First-principles data

Task: estimate the RPBE result for a neutral Pb vacancy (next to 3 S and 3 Se) in Pb3S2Se in P-3m1 (24-atom cell, from the pure elements) (remark: doubtful: it includes the strain energy of another functional's geometry).
Answer: formation energy E_f 1.63 eV

Q: What does SCAN give for the V(Pb)× defect (site 3 of 3) in SnTi2Pb3O9 in Pm, no. 6 (30-site supercell, all Δμ = 0 relative to the elemental phases) (remark: doubtful: it includes the strain energy of another functional's geometry)?
A: The formation energy E_f is 4.61 eV.

Q: What does PET-OMat-S (machine-learned potential) give for the V(In)× defect (site 2 of 2) in ordered In0.5Ga0.25Al0.25Sb in P3m1, no. 156 (32-site supercell, all Δμ = 0 relative to the elemental phases)?
A: The formation energy E_f is 1.97 eV.

Q: What does MACE-MPA-0 (machine-learned potential) give for the C(i)× defect in PtBe12 in I4/mmm, no. 139 (supercell of 52 atoms, under platinum-rich conditions)?
A: The formation energy E_f is 2.94 eV.

Task: estimate the LDA result for a neutral Mo vacancy (next to 2 S, 1 Se and 3 Te) in a sheet of Mo4SeS3Te4 (36-atom cell, from the pure elements) (remark: doubtful: it includes the strain energy of another functional's geometry).
Answer: formation energy E_f 4.84 eV

Task: estimate the PET-OMAD-S (machine-learned potential) result for the V(Ge)× defect in Si2CGe in R3m, no. 160 (28-site supercell, all Δμ = 0 relative to the elemental phases).
Answer: formation energy E_f -0.78 eV

Q: What does PBE give for a neutral Ge vacancy (next to 4 Si) in SnSi2Ge3 in P3m1 (24-atom cell, from the pure elements)?
A: The formation energy E_f is 2.37 eV.

Q: What does SevenNet-l3i5 (machine-learned potential) give for the Hf(Zr)× defect (8-fold site) in ordered Hf0.25Zr0.5Ti0.25O2 in I-4, no. 82 (24-site supercell, all Δμ = 0 relative to the elemental phases)?
A: The formation energy E_f is -0.54 eV.

Q: What does PBEsol give for the V(Ge)× defect (next to 2 Ge and 6 Pt) in ordered PtGe0.375Si0.625 in Pm, no. 6 (32-site supercell, all Δμ = 0 relative to the elemental phases) (remark: doubtful: it includes the strain energy of another functional's geometry)?
A: The formation energy E_f is 0.84 eV.

Q: What does r2SCAN give for a neutral Y-on-Au antisite in YAuO2 in P63/mmc (under -1.5% of biaxial strain in the (0001) plane, 32-atom cell, from the pure elements) (remark: doubtful: it includes the strain energy of another functional's geometry)?
A: The formation energy E_f is -2.57 eV.

Task: estimate the SevenNet-0 (machine-learned potential) result for a neutral O interstitial in Zn4GeSiO8 in I-4 (42-atom cell, from the pure elements).
Answer: formation energy E_f 1.98 eV

Task: estimate the MACE-MPA-0+D3(BJ) (machine-learned potential) result for the V(Al)× defect (site 3 of 5) in ordered AlP0.8As0.2 in R3m, no. 160 (70-site supercell, all Δμ = 0 relative to the elemental phases).
Answer: formation energy E_f 3.61 eV